Computed values

compound & space group & system & functional & result \\
\hline
intermetallic Ag6GaAl & P4/mmm & neutral Ag-on-Al antisite (Ag_Al), 32-atom supercell & PBEsol & density of states within about 0.4 eV of the Fermi level 0.282 states/eV per atom \\
intermetallic LaZrPd6 & P4/mmm & neutral Pd vacancy (V_Pd) (next to 4 La and 8 Pd), 32-atom supercell & OFR2 & density of states within about 0.4 eV of the Fermi level 0.206 states/eV per atom \\
intermetallic Mg2ScZn & I4/mmm & Ta incorporated on the Sc sublattice (Ta_Sc), 1/10 substitution & r2SCAN+D3(BJ)-ATM & density of states within about 0.4 eV of the Fermi level 0.440 states/eV per atom \\
intermetallic IrRhNi2 & P4mm & Al incorporated on the Ni sublattice (Al_Ni) (next to 4 Ir and 8 Ni), 1/16 substitution & r2SCAN & density of states within about 0.4 eV of the Fermi level 1.243 states/eV per atom; spin polarisation near the Fermi level -21.54 %; largest spin moment on one atom 0.808 μB \\
intermetallic Ti7Bi & I4/mmm & neutral Ti vacancy (V_Ti) (next to 4 Bi and 8 Ti), 32-atom supercell & r2SCAN+SOC & density of states within about 0.4 eV of the Fermi level 1.217 states/eV per atom \\
barium zinc indium germanide (Ba3ZnInGe2) & C2/c & - & r2SCAN+SOC & density of states within about 0.4 eV of the Fermi level 0.521 states/eV per atom \\
hafnium aluminum nitride (Hf3AlN) & Cmcm & Ca incorporated on the Hf sublattice (Ca_Hf) (14-fold site), Ca doping level: 8.33% & PBEsol & density of states within about 0.4 eV of the Fermi level 0.526 states/eV per atom \\
Ga2NAs & Pm & - & HISS & density of states within about 0.4 eV of the Fermi level 0.046 states/eV per atom \\